Computed values

columbite CaNb2O6 (010)/tetragonal ZrO2 (001) interface by r2SCAN+rVV10 → work of separation 2.38 J/m², minimum atom–atom distance between film and substrate 2.08 Å, dipole-induced potential shift at the interface -0.79 eV
film of Re (0001) on C-ended WC (0001) by r2SCAN+rVV10 → work of separation 6.94 J/m², work of adhesion (lesser of the work of separation and twice the metal surface energy) 6.41 J/m², contact angle (CA) 0 degrees, interlayer distance at the interface 1.49 Å
Pmn21 Cu2MgSiS4(110) on I41/amd YVO4(110) by r2SCAN+rVV10 → work of separation 0.78 J/m², minimum atom–atom distance between film and substrate 1.99 Å, dipole-induced potential shift at the interface 0.41 eV
cubic V3Sn (100)/rhombohedral Ga2O3 (10-11) interface by r2SCAN+rVV10 (remark: this method failed a lab check: work of separation) → work of separation 2.91 J/m²
orthorhombic NaAlF4 (010)/Ruddlesden-Popper Ca3Ti2O7 (100) interface by r2SCAN+rVV10 → work of separation 0.60 J/m², minimum atom–atom distance between film and substrate 2.31 Å, dipole-induced potential shift at the interface -0.18 eV
orthorhombic CuSbS2 (001)/cubic PbS (111) interface by r2SCAN+rVV10 → work of separation 0.32 J/m², minimum atom–atom distance between film and substrate 3.32 Å, dipole-induced potential shift at the interface 0.18 eV
P6/mmm CoSn(0001) on P-4m2 HgCdTe2(100) [zincblende (110)] by r2SCAN+rVV10 (remark: this method failed a lab check: work of separation) → work of separation 1.72 J/m²
rhombohedral NiTiO3 (10-11)/ferroelectric orthorhombic HfO2 (100) interface by r2SCAN+rVV10 → work of separation 1.94 J/m², minimum atom–atom distance between film and substrate 1.93 Å, dipole-induced potential shift at the interface -1.18 eV
cubic RbCaF3 (100)/tetragonal SrTiN2 (001) interface by r2SCAN+rVV10 → work of separation 0.85 J/m², minimum atom–atom distance between film and substrate 2.47 Å, dipole-induced potential shift at the interface -0.37 eV
Pnma TiSi(001) on P-421m BaSe3(100) by r2SCAN+rVV10 (remark: this method failed a lab check: work of separation) → work of separation 1.76 J/m²
bcc Cs (100)/tetragonal Cu2CdSiTe4 (001) interface by r2SCAN+rVV10 (remark: this method failed a lab check: work of separation) → work of separation 1.07 J/m²
tetragonal Ta5Ge3 (110)/cubic ZrO2 (110) interface by r2SCAN+rVV10 (remark: this method failed a lab check: work of separation) → work of separation 2.64 J/m²